Q: What does PBE+U give for V<sub>3</sub>AgO<sub>8</sub> [#11]?
A: The heat of formation is -2.08 eV/atom.

Q: What does LDA give for Bi<sub>2</sub>Sb<sub>2</sub>Se<sub>3</sub>STe<sub>2</sub> [#8]?
A: The heat of formation is -0.24 eV/atom.

Q: What does PET-OMat-S (machine-learned potential) give for Ru<sub>2</sub>ZrN<sub>3</sub> [#164]?
A: The heat of formation is -0.26 eV/atom.

Q: What does PET-OMat-S (machine-learned potential) give for In2GaAlSb4 [Fmm2]?
A: The heat of formation is -0.12 eV/atom.

Task: estimate the PBEsol result for L12 MnNi<sub>3</sub> [#221].
Answer: heat of formation -0.09 eV/atom

Task: estimate the rev-vdW-DF2 result for GeSi<sub>7</sub> [#156] (remark: doubtful: it includes the strain energy of another functional's geometry).
Answer: heat of formation 0.03 eV/atom

Q: What does PBEsol give for NiCoHf<sub>2</sub>Si<sub>2</sub> [#160]?
A: The heat of formation is -0.71 eV/atom.

Task: estimate the PBE result for SiC [#194].
Answer: heat of formation 0.51 eV/atom
Experimentally, SiC (β, cubic, F-43m) has a formation enthalpy of -65.3 kJ/mol (298 K).

Task: estimate the optB88-vdW result for SnSi4C5 [P3m1] (remark: doubtful: it includes the strain energy of another functional's geometry).
Answer: heat of formation 0.06 eV/atom

Task: estimate the PBEsol result for BaMoSb2 [I4/mmm].
Answer: heat of formation -0.38 eV/atom

Task: estimate the PET-OMat-S (machine-learned potential) result for YMg<sub>4</sub>Ca [#187].
Answer: heat of formation -0.09 eV/atom

Task: estimate the PET-OMat-S+D3(BJ) (machine-learned potential) result for LuCuNI [P3m1].
Answer: heat of formation -0.94 eV/atom